Compound; Space group; System; Theory; Remark; Result
the aqueous oxidation of the Ge-Ge bond of Ge(OGeH3)(GeH3)2-GeH3 (a cluster model of germanium under its native oxide) by H2O2; -; 3 further explicit waters, etchant at 1 mol/L, one-step oxidation; r2SCAN-D4/SMD//B3LYP-D4; "this method missed its lab check; the change with temperature is unreliable; another saddle is lower in this method; ωB97M-V's barriers for Ge and SiGe are far above those from measured etch rates"; log10 of the Eyring rate per bond in s⁻¹ (80 °C, 1 mol/L of etchant) -4.9
C; Fd-3m; substitutional Sc, charge 0, spin 1/2, about Cs symmetry, nucleus: C with 4 C at 1.51 to 1.55 Å, 2.2 Å from the atom with the most spin, mean of 2 alike; r2SCAN on HSE06 geometries; -; net spin on the atom (in its Voronoi cell) 0.014 electrons
P21/c monoclinic phase of Hf0.5Zr0.5O2 with Tb dopants at 18.8% of cation sites and charge-neutralizing O vacancies at 4.69% of sites; -; relaxed lattice parameters and positions (zero stress), one Hf13Zr13Tb6O61 SQS, no configurational averaging; HSE06 on r2SCAN+rVV10 geometries; "not checked against measurements; 4f levels left out"; theoretical band gap (counting any defect levels) 5.25 eV
wurtzite GaN with 8.33% Cr on the cation sublattice; -; fully relaxed, single Ga44Cr4N48 SQS, single domain; r2SCAN+rVV10; "this method missed its lab check; the gap is narrow, which makes responses unsure"; "piezoelectric constant d33 3.1 pm/V; piezoelectric constant d31 -1.5 pm/V; piezoelectric constant d15 -3.0 pm/V; piezoelectric constant d33,f of a clamped film (along c) 2.24 pm/V"